phosphorus–gold neutral-atom pair in isolation, different orbitals for different spins, lowest state found by scalar-relativistic r2SCAN → ⟨S²⟩(R = 0.6 Å) 0.00, ⟨S²⟩(R = 0.7 Å) 0.00, ⟨S²⟩(R = 0.8 Å) 0.00, ⟨S²⟩(R = 0.9 Å) 2.01, ⟨S²⟩(R = 1 Å) 2.01, ⟨S²⟩(R = 1.1 Å) 2.01
homonuclear pair of neutral lithium atoms in isolation, different orbitals for different spins, lowest state found by scalar-relativistic r2SCAN → ⟨S²⟩(R = 0.05 Å) 2.01, ⟨S²⟩(R = 0.07 Å) 2.01, ⟨S²⟩(R = 0.1 Å) 2.01, ⟨S²⟩(R = 0.125 Å) 0.00, ⟨S²⟩(R = 0.15 Å) 0.00, ⟨S²⟩(R = 0.2 Å) 0.00
yttrium–barium neutral-atom pair in isolation, different orbitals for different spins, lowest state found by scalar-relativistic r2SCAN → ⟨S²⟩(R = 2.4 Å) 3.78, ⟨S²⟩(R = 2.6 Å) 3.84, ⟨S²⟩(R = 2.8 Å) 3.92
fluorine–mercury neutral-atom pair in isolation, different orbitals for different spins, lowest state found by scalar-relativistic r2SCAN → ⟨S²⟩(R = 1.2 Å) 0.75, ⟨S²⟩(R = 1.3 Å) 0.75, ⟨S²⟩(R = 1.4 Å) 0.75, ⟨S²⟩(R = 1.5 Å) 0.75, ⟨S²⟩(R = 1.6 Å) 0.75, ⟨S²⟩(R = 1.8 Å) 0.76
oxygen–copper neutral-atom pair in isolation, different orbitals for different spins, lowest state found by scalar-relativistic r2SCAN → ⟨S²⟩(R = 0.9 Å) 0.77, ⟨S²⟩(R = 1 Å) 0.77, ⟨S²⟩(R = 1.1 Å) 0.75, ⟨S²⟩(R = 1.2 Å) 0.75, ⟨S²⟩(R = 1.3 Å) 0.76, ⟨S²⟩(R = 1.4 Å) 0.76
cadmium–iodine neutral-atom pair in isolation, different orbitals for different spins, lowest state found by scalar-relativistic r2SCAN → ⟨S²⟩(R = 0.35 Å) 0.76, ⟨S²⟩(R = 0.4 Å) 0.76, ⟨S²⟩(R = 0.45 Å) 0.75, ⟨S²⟩(R = 0.5 Å) 0.75, ⟨S²⟩(R = 0.6 Å) 3.76, ⟨S²⟩(R = 0.7 Å) 3.76
phosphorus–cobalt neutral-atom pair in isolation, different orbitals for different spins, lowest state found by scalar-relativistic r2SCAN → ⟨S²⟩(R = 0.5 Å) 0.00, ⟨S²⟩(R = 0.6 Å) 0.00, ⟨S²⟩(R = 0.7 Å) 2.01, ⟨S²⟩(R = 0.8 Å) 2.02, ⟨S²⟩(R = 0.9 Å) 2.02, ⟨S²⟩(R = 1 Å) 2.02
fluorine–xenon neutral-atom pair in isolation, different orbitals for different spins, lowest state found by scalar-relativistic r2SCAN → ⟨S²⟩(R = 1.1 Å) 0.75, ⟨S²⟩(R = 1.2 Å) 0.75, ⟨S²⟩(R = 1.3 Å) 0.75, ⟨S²⟩(R = 1.4 Å) 0.75, ⟨S²⟩(R = 1.5 Å) 0.75, ⟨S²⟩(R = 1.6 Å) 0.75
an isolated pair of neutral As and Ba atoms, lowest electronic state found, spin-unrestricted by scalar-relativistic r2SCAN → ⟨S²⟩(R = 1.3 Å) 0.75, ⟨S²⟩(R = 1.4 Å) 0.75, ⟨S²⟩(R = 1.5 Å) 0.75, ⟨S²⟩(R = 1.6 Å) 0.75, ⟨S²⟩(R = 1.8 Å) 0.75, ⟨S²⟩(R = 2 Å) 0.76
chromium–lead neutral-atom pair in isolation, different orbitals for different spins, lowest state found by scalar-relativistic r2SCAN → ⟨S²⟩(R = 2.2 Å) 7.29, ⟨S²⟩(R = 2.4 Å) 6.91
palladium–iodine neutral-atom pair in isolation, different orbitals for different spins, lowest state found by scalar-relativistic r2SCAN → ⟨S²⟩(R = 0.35 Å) 0.76, ⟨S²⟩(R = 0.4 Å) 3.76, ⟨S²⟩(R = 0.45 Å) 0.76, ⟨S²⟩(R = 0.5 Å) 0.75, ⟨S²⟩(R = 0.6 Å) 0.75, ⟨S²⟩(R = 0.7 Å) 0.76
an isolated pair of neutral V and Te atoms, lowest electronic state found, spin-unrestricted by scalar-relativistic r2SCAN → ⟨S²⟩(R = 2.2 Å) 3.99
an isolated pair of neutral H and V atoms, lowest electronic state found, spin-unrestricted by scalar-relativistic r2SCAN → ⟨S²⟩(R = 0.25 Å) 6.00, ⟨S²⟩(R = 0.3 Å) 6.00, ⟨S²⟩(R = 0.35 Å) 6.00, ⟨S²⟩(R = 0.4 Å) 6.00, ⟨S²⟩(R = 0.45 Å) 6.00, ⟨S²⟩(R = 0.5 Å) 6.00
hydrogen–xenon neutral-atom pair in isolation, different orbitals for different spins, lowest state found by scalar-relativistic r2SCAN → ⟨S²⟩(R = 0.6 Å) 0.75, ⟨S²⟩(R = 0.7 Å) 0.75, ⟨S²⟩(R = 0.8 Å) 0.75, ⟨S²⟩(R = 0.9 Å) 0.75, ⟨S²⟩(R = 1 Å) 0.75, ⟨S²⟩(R = 1.1 Å) 0.75
vanadium–lanthanum neutral-atom pair in isolation, different orbitals for different spins, lowest state found by scalar-relativistic r2SCAN → ⟨S²⟩(R = 0.3 Å) 0.00, ⟨S²⟩(R = 0.35 Å) 0.00, ⟨S²⟩(R = 0.4 Å) 6.01, ⟨S²⟩(R = 0.45 Å) 0.00, ⟨S²⟩(R = 0.5 Å) 0.00, ⟨S²⟩(R = 0.6 Å) 0.00
magnesium–ruthenium neutral-atom pair in isolation, different orbitals for different spins, lowest state found by scalar-relativistic r2SCAN → ⟨S²⟩(R = 1.1 Å) 0.00, ⟨S²⟩(R = 1.2 Å) 0.00, ⟨S²⟩(R = 1.3 Å) 0.00, ⟨S²⟩(R = 1.4 Å) 2.02, ⟨S²⟩(R = 1.5 Å) 2.01, ⟨S²⟩(R = 1.6 Å) 2.03
neon–copper neutral-atom pair in isolation, different orbitals for different spins, lowest state found by scalar-relativistic r2SCAN → ⟨S²⟩(R = 1 Å) 0.75, ⟨S²⟩(R = 1.1 Å) 0.76, ⟨S²⟩(R = 1.2 Å) 0.76, ⟨S²⟩(R = 1.3 Å) 0.76, ⟨S²⟩(R = 1.4 Å) 0.76, ⟨S²⟩(R = 1.5 Å) 0.75
silicon–molybdenum neutral-atom pair in isolation, different orbitals for different spins, lowest state found by scalar-relativistic r2SCAN → ⟨S²⟩(R = 1.8 Å) 6.09, ⟨S²⟩(R = 2 Å) 6.25, ⟨S²⟩(R = 2.2 Å) 6.65
ruthenium–tungsten neutral-atom pair in isolation, different orbitals for different spins, lowest state found by scalar-relativistic r2SCAN → ⟨S²⟩(R = 0.35 Å) 2.00, ⟨S²⟩(R = 0.4 Å) 0.81, ⟨S²⟩(R = 0.45 Å) 6.02, ⟨S²⟩(R = 0.5 Å) 6.00, ⟨S²⟩(R = 0.6 Å) 6.00, ⟨S²⟩(R = 0.7 Å) 6.00
helium–mercury neutral-atom pair in isolation, different orbitals for different spins, lowest state found by scalar-relativistic r2SCAN → ⟨S²⟩(R = 2.4 Å) 0.00, ⟨S²⟩(R = 2.6 Å) 0.00, ⟨S²⟩(R = 2.8 Å) 0.00, ⟨S²⟩(R = 3 Å) 0.00
silver–rhenium neutral-atom pair in isolation, different orbitals for different spins, lowest state found by scalar-relativistic r2SCAN → ⟨S²⟩(R = 1.5 Å) 6.01, ⟨S²⟩(R = 1.6 Å) 6.02, ⟨S²⟩(R = 1.8 Å) 12.03, ⟨S²⟩(R = 2 Å) 12.04, ⟨S²⟩(R = 2.2 Å) 12.03, ⟨S²⟩(R = 2.4 Å) 12.03
an isolated pair of neutral N and Ti atoms, lowest electronic state found, spin-unrestricted by scalar-relativistic r2SCAN → ⟨S²⟩(R = 0.1 Å) 0.75, ⟨S²⟩(R = 0.125 Å) 0.75, ⟨S²⟩(R = 0.15 Å) 0.75, ⟨S²⟩(R = 0.2 Å) 0.75, ⟨S²⟩(R = 0.25 Å) 0.75, ⟨S²⟩(R = 0.3 Å) 0.75
sulfur–palladium neutral-atom pair in isolation, different orbitals for different spins, lowest state found by scalar-relativistic r2SCAN → ⟨S²⟩(R = 1.2 Å) 2.01, ⟨S²⟩(R = 1.3 Å) 2.01, ⟨S²⟩(R = 1.4 Å) 2.01, ⟨S²⟩(R = 1.5 Å) 2.01, ⟨S²⟩(R = 1.6 Å) 2.01, ⟨S²⟩(R = 1.8 Å) 2.01
helium–nitrogen neutral-atom pair in isolation, different orbitals for different spins, lowest state found by scalar-relativistic r2SCAN → ⟨S²⟩(R = 1.2 Å) 0.76, ⟨S²⟩(R = 1.3 Å) 3.75, ⟨S²⟩(R = 1.4 Å) 3.75, ⟨S²⟩(R = 1.5 Å) 3.75, ⟨S²⟩(R = 1.6 Å) 3.75, ⟨S²⟩(R = 1.8 Å) 3.75
an isolated pair of neutral H and In atoms, lowest electronic state found, spin-unrestricted by scalar-relativistic r2SCAN → ⟨S²⟩(R = 0.05 Å) 2.01, ⟨S²⟩(R = 0.07 Å) 2.01, ⟨S²⟩(R = 0.1 Å) 2.01, ⟨S²⟩(R = 0.125 Å) 2.00, ⟨S²⟩(R = 0.15 Å) 2.00, ⟨S²⟩(R = 0.2 Å) 2.00
hydrogen–cobalt neutral-atom pair in isolation, different orbitals for different spins, lowest state found by scalar-relativistic r2SCAN → ⟨S²⟩(R = 0.6 Å) 2.01, ⟨S²⟩(R = 0.7 Å) 2.01, ⟨S²⟩(R = 0.8 Å) 2.01, ⟨S²⟩(R = 0.9 Å) 2.01, ⟨S²⟩(R = 1 Å) 2.01, ⟨S²⟩(R = 1.1 Å) 2.01
helium–lead neutral-atom pair in isolation, different orbitals for different spins, lowest state found by scalar-relativistic r2SCAN → ⟨S²⟩(R = 1.4 Å) 2.01, ⟨S²⟩(R = 1.5 Å) 2.01, ⟨S²⟩(R = 1.6 Å) 2.01, ⟨S²⟩(R = 1.8 Å) 2.01, ⟨S²⟩(R = 2 Å) 2.01, ⟨S²⟩(R = 2.2 Å) 2.01
chlorine–cobalt neutral-atom pair in isolation, different orbitals for different spins, lowest state found by scalar-relativistic r2SCAN → ⟨S²⟩(R = 1.1 Å) 2.01, ⟨S²⟩(R = 1.2 Å) 2.01, ⟨S²⟩(R = 1.3 Å) 2.01, ⟨S²⟩(R = 1.4 Å) 2.01, ⟨S²⟩(R = 1.5 Å) 2.01, ⟨S²⟩(R = 1.6 Å) 2.01
gallium–tungsten neutral-atom pair in isolation, different orbitals for different spins, lowest state found by scalar-relativistic r2SCAN → ⟨S²⟩(R = 0.8 Å) 0.76, ⟨S²⟩(R = 0.9 Å) 0.76, ⟨S²⟩(R = 1 Å) 0.76, ⟨S²⟩(R = 1.1 Å) 3.78, ⟨S²⟩(R = 1.2 Å) 3.78, ⟨S²⟩(R = 1.3 Å) 3.78
palladium–bismuth neutral-atom pair in isolation, different orbitals for different spins, lowest state found by scalar-relativistic r2SCAN → ⟨S²⟩(R = 0.9 Å) 0.76, ⟨S²⟩(R = 1 Å) 0.76, ⟨S²⟩(R = 1.1 Å) 0.76, ⟨S²⟩(R = 1.2 Å) 0.76, ⟨S²⟩(R = 1.3 Å) 3.76, ⟨S²⟩(R = 1.4 Å) 3.76
an isolated pair of neutral O and Cl atoms, lowest electronic state found, spin-unrestricted by scalar-relativistic r2SCAN → ⟨S²⟩(R = 1.4 Å) 0.76
chlorine–rhenium neutral-atom pair in isolation, different orbitals for different spins, lowest state found by scalar-relativistic r2SCAN → ⟨S²⟩(R = 0.7 Å) 2.01, ⟨S²⟩(R = 0.8 Å) 2.01, ⟨S²⟩(R = 0.9 Å) 2.02, ⟨S²⟩(R = 1 Å) 2.01, ⟨S²⟩(R = 1.1 Å) 0.00, ⟨S²⟩(R = 1.2 Å) 0.00